When the (011) face of IrGe (Pnma) is calculated with DFT-r2SCAN, the surface energy γ is 1.43 J/m². When the (100) face of Mg2ZnSe2S (Cmc21) is calculated with DFT-r2SCAN, the surface energy γ is 0.49 J/m². When Nb6Co16Ge7 (Fm-3m) is calculated with DFT-r2SCAN, the density ρ is 9.09 g cm⁻³, the energy above the convex hull of competing phases is 111 meV per atom, the energy of cohesion is 5.09 eV/atom and the electronic density of states at the Fermi level N(EF) is 0.44 per eV per atom. When Sr(OH)2·H2O (Pmc21) is calculated with r2SCAN+rVV10, the density ρ is 3.16 g cm⁻³, the energy above the convex hull of competing phases is -10 meV per atom and the energy of cohesion is 4.16 eV/atom. When NiSO4 (Cmcm) is calculated with the RPA on the spins' coupling (on r2SCAN+U's orbitals), the E_AFM − EFM (RPA) is -7 meV per magnetic atom. We ran DFT-r2SCAN on chalcopyrite-type CuPN2 and found that its computed electronic band gap is 2.13 eV. We ran DFT-r2SCAN on Fe2Zn3 (I4/mmm) and found that its maximum atomic magnetic moment μ_max is 2.77 μB, its saturation magnetisation μ_0M_s is 0.93 T, its modulus of the electron spin polarization P(EF) is 27 % and its energetic preference for ferromagnetism over the lowest-lying alternative ordering is 8 meV per magnetic atom. We ran DFT-r2SCAN on Tb11Au4In9 (Cmmm) (remark: 4f levels left out) and found that its computed electronic band gap is 0.00 eV. We ran DFT-r2SCAN on KBiO2 (C2/c) and found that its ΔHf is -1.50 eV/atom. We ran DFT-HSE06 on Bi2FeGaO6 (R3) and found that its volume is 12.4 Å^3/atom. When CdAl2O(BO3)2 (R32) is calculated with DFT-HSE06, the computed electronic band gap is 5.42 eV. When SrV2H6 (P6/mmm) is calculated with DFT-r2SCAN, the total magnetic moment per atom is 0.00 μB/atom. We ran the RPA on a reaction (on r2SCAN's orbitals, with some energies from r2SCAN) on K2Mg3H8 (C2/m) (remark: from its rivals) and found that its average E_des for full H2 desorption at the RPA level is 1.14 eV per molecule. We ran DFT-r2SCAN on Sc2Mn2Fe15 (R-3m) and found that its ΔHf is 0.03 eV/atom. When BaLa2Sc2O7 (P42/mnm) is calculated with DFT-HSE06, the ΔHf is -3.52 eV/atom. When the (010) face of Na13Pb2 (P-1) is calculated with DFT-r2SCAN, the surface energy γ is 0.27 J/m². When VOF2 (vanadium oxydifluoride) (Cc) is calculated with r2SCAN+U, the computed direct band gap is 1.99 eV. When HfTa5Mo6 (Immm) is calculated with DFT-r2SCAN, the bulk elastic modulus is 225 GPa. We ran DFT-r2SCAN on YZrFe4 (F-43m) and found that its density ρ is 7.09 g cm⁻³, its energy above the convex hull of competing phases is 36 meV per atom, its energy of cohesion is 4.82 eV/atom and its electronic density of states at the Fermi level N(EF) is 0.30 per eV per atom. When TiCuGe (Pnma) is calculated with DFT-r2SCAN, the G is 65 GPa and the modulus of elasticity in tension is 169 GPa. We ran DFT-HSE06 on LiH2PO4 (lithium dihydrogen phosphate) (Pna21) and found that its computed direct band gap is 7.55 eV. When NiAsO3 (P-31m) is calculated with r2SCAN+U, the ΔHf is -1.31 eV/atom. We ran the RPA on formation and cohesion (on r2SCAN's orbitals) on BaSrMgTeO6 (F-43m) and found that its E_coh (RPA) is 4.75 eV/atom and its ACFDT-RPA formation energy is -2.59 eV/atom. When BaLaAgS3 (Pnma) is calculated with r2SCAN+rVV10, the volume is 26.0 Å^3/atom. When KNiSbO4 (Cm) is calculated with r2SCAN+U, the total magnetic moment per atom is 0.00 μB/atom. We ran DFT-r2SCAN on the (211) surface of Zr2Ga (I4/mcm) and found that its E_vac − EF is 4.05 eV. When YPtSb (F-43m) is calculated with DFT-r2SCAN, the total magnetic moment per atom is 0.00 μB/atom. We ran DFT-HSE06 on V3Si2O8 (Cmce) and found that its total magnetic moment per atom is 0.00 μB/atom. We ran DFT-r2SCAN on Mn3GaN (Pm-3m) and found that its maximum atomic magnetic moment μ_max is 3.14 μB, its saturation magnetisation μ_0M_s is 0.64 T, its modulus of the electron spin polarization P(EF) is 14 % and its energetic preference for ferromagnetism over the lowest-lying alternative ordering is -108 meV per magnetic atom. Measurements on it find an ordered moment of 2.34 μB (cubic, for Mn, 4.2 K). We ran r2SCAN+rVV10 on the (11-1) surface of K2Sn2S5 (C2/c) and found that its surface energy γ is 0.30 J/m². When FeAl5 (I4/mcm) is calculated with DFT-r2SCAN, the bulk elastic modulus is 96 GPa. When InAlSb2 (P-4m2) is calculated with r2SCAN+rVV10, the G is 27 GPa and the modulus of elasticity in tension is 68 GPa.